Computed values

ordered Sr<sub>0.5</sub>Ca<sub>0.5</sub>N<sub>2</sub> in C2
functional: DFT-PBEsol
bulk modulus: 70 GPa

Mn2Fe2HfZrSi4 in C222
functional: r2SCAN+rVV10
density of states within about 0.4 eV of the Fermi level: 0.421 states/eV per atom
spin polarisation near the Fermi level: 16.89 %
largest spin moment on one atom: 2.780 μB

ZrPdCuSn in F-43m
functional: DFT-PBEsol
density of states within about 0.2 eV of the Fermi level: 0.357 states/eV per atom
mean Fermi velocity: 6.370 10⁵ m/s
shear modulus (Hill average): 33.26 GPa
Young's modulus (Hill average): 92.82 GPa
elastic constant C11: 163.4 GPa
elastic constant C12: 139.9 GPa

B<sub>4</sub>PAsSb<sub>2</sub> in Pmm2
functional: SevenNet-l3i5 (machine-learned potential)
formation energy: 0.2 eV/atom

ordered Sc<sub>0.5</sub>In<sub>0.25</sub>Al<sub>0.25</sub>N in R-3m, under biaxial strain of +1.5% in the (0001) plane
functional: PET-OMAD-S (machine-learned potential)
energy relative to the unstrained cell: 6.760 meV/atom
mean in-plane stress, positive in tension: 6.538 GPa

NbO in Pm-3m, -0.5% uniaxial strain along [111]
functional: DFT-PBEsol
density of states within about 0.2 eV of the Fermi level: 0.373 states/eV per atom
Drude plasma energy (mean over directions): 5.560 eV
Drude plasma energy (in the basal plane): 5.555 eV
Drude plasma energy (along c): 5.570 eV
resistivity times mean free path, ρλ (mean over directions): 10.14 10⁻¹⁶ Ω m²
resistivity times mean free path, ρλ (in the basal plane): 10.12 10⁻¹⁶ Ω m²

CsSnCl<sub>2</sub>Br in Cm
functional: SOGGA
bulk modulus: 15 GPa

Nb<sub>2</sub>PtPd in I4/mmm
functional: DFT (r2SCAN)
density: 12.55 g/cm³
mean distance to the nearest neighbour: 2.805 Å
lattice constant a: 3.966 Å
lattice constant c: 8.198 Å
mean distance from the Pd site to its 12 nearest neighbours: 2.836 Å

PdCo8 in I4/mmm
functional: hybrid DFT (HSE06)
remark: doubtful: the cell isn't fully relaxed
density of states within about 0.2 eV of the Fermi level: 0.249 states/eV per atom
spin polarisation near the Fermi level: -19.74 %
largest spin moment on one atom: 2.131 μB

Pd2Ni4Zn5Cd in I4/mmm
functional: rev-vdW-DF2
density of states within about 0.4 eV of the Fermi level: 0.376 states/eV per atom

Cu<sub>2</sub>CdGeSe<sub>3</sub>Te in Cm, -1% axial strain in the [010] direction
functional: MACE-MPA-0 (machine-learned potential)
lowest optical phonon at the zone centre (negative if imaginary): 46.15 cm⁻¹

yttrium oxyorthogermanate (Y<sub>2</sub>GeO<sub>5</sub>) in Cmc2<sub>1</sub>, under biaxial strain of -1% in the (001) plane
functional: DFT (r2SCAN)
computed band gap: 2.9 eV